Crystal & Space group & Case & Theory & Result & experiment \\
\hline
AlF5Mg & C2/c & - & DFT (r2SCAN) & enthalpy of formation -3.81 eV atom⁻¹ & - \\
Mo2Nb7O9 & P4/mmm & - & DFT (r2SCAN) & magnetic moment per atom 0.00 μB/atom & - \\
YbGe2As2 & R-3m & - & r²SCAN+D4 & D_calc 7.12 g cm⁻³; decomposition energy (negative if stable) 111 meV/atom; total DOS at the Fermi energy 0.13 per eV per atom & - \\
O13Y2Zr5 & P1 & oxygen vacancy defect & the study of a defect (r²SCAN, against HSE06's band edges) & E_f(V_O) at EF = E_VBM + Eg/2 in the O-poor limit -2.14 eV & - \\
Pd2Th & I4/mmm & - & DFT (r2SCAN) & magnetic moment per atom 0.00 μB/atom & - \\
RuSc6Te2 & P-62m & - & DFT-LDA & D_calc 5.62 g cm⁻³; total DOS at the Fermi energy 0.99 per eV per atom & - \\
AlLaO6W(10-10) surface & P-31c & - & DFT (r2SCAN) & surface energy 1.06 J/m2 & - \\
Br12NaOsSc6 & R-3 & - & DFT (r2SCAN) & magnetic moment per atom 0.00 μB/atom & - \\
In31IrSb32 & Cm & - & r²SCAN+rVV10 & atomic volume 34.4 Å3/atom & - \\
B8Cu16Ga6S32ZnZr & C2 & - & r²SCANh & atomic volume 16.4 Å3/atom & - \\
TiO2 & Pbca & (211) surface & DFT (r2SCAN) & surface energy 1.08 J/m2 & TiO2 (rutile, P42/mnm): mean surface energy 2.2 J/m² (anhydrous surface) \\
Ag14Ga6In7IrO28 & P-3 & - & r²SCANh & atomic volume 13.3 Å3/atom & - \\
γ-MoC & P-6m2 & (0001) surface, slab: large & DFT (r2SCAN) & H2O adsorption energy (r2SCAN) -1.28 eV; NH3 adsorption energy (r2SCAN) -1.68 eV; r2SCAN adsorption energy difference (H2O minus NH3) 0.41 eV & - \\
CsSeH & Cmc21 & - & hybrid DFT (HSE06) & atomic volume 32.9 Å3/atom & - \\
Cs2Ge2Se5 & P-43m & - & hybrid DFT (HSE06) & calculated Eg 2.87 eV & - \\
2H-CuAlO2 & P63/mmc & - & DFT (r2SCAN) & enthalpy of formation -2.29 eV atom⁻¹ & - \\
Ba6Ti4O13(O2) & P4/nmm & - & r²SCAN+U+rVV10 & enthalpy of formation -3.25 eV atom⁻¹ & - \\
Al3GaN4 & Pmn21 & - & DFT (r2SCAN) & B0 207 GPa & - \\
pyrophyllite dehydroxylate (Al2O11Si4) & - & - & r²SCAN+D4 & D_calc 2.61 g cm⁻³; decomposition energy (negative if stable) 52 meV/atom & - \\
KWO3 & P63/mmc & - & DFT (r2SCAN) & B0 99 GPa & - \\
strontium monoxide (SrO) & P63/mmc & - & DFT (r2SCAN) & electron effective mass 0.42 m_0 & SrO (Fm-3m): electron mass 0.77 m_e (polaron, Hall mobility) \\
AlO10RbTh2Ti2 & P21/c & - & hybrid DFT (HSE06) & calculated Eg 4.83 eV & - \\
AgCl6CuRe & R-3 & - & r²SCAN+rVV10 & D_calc 4.80 g cm⁻³; decomposition energy (negative if stable) 22 meV/atom; atomization energy per atom 3.38 eV atom⁻¹ & - \\
BiNaTe2 & Fd-3m & - & hybrid DFT (HSE06) & calculated minimum direct energy gap 1.99 eV; calculated band gap in the presence of spin-orbit coupling 0.94 eV & - \\